Simulation summary

| crystal | space group | theory | remark | result |
|---|---|---|---|---|
| SrMg$_5$ | P6/mmm | AM05 | doubtful: it includes the strain energy of another functional's geometry | formation energy 0.01 eV per atom |
| VWGe4 | C2/m | PET-OMAD-S (machine-learned potential) | - | volume 14.6 Å³ per atom |
| Sr3GaPO3 | P63/mmc | r²SCAN | - | formation energy -2.11 eV per atom |
| ordered Zn$_2$PbSe$_2$Te$_{0.5}$S$_{0.5}$ | Cm | GGA-PBEsol | - | mean electron effective mass 0.32 electron masses |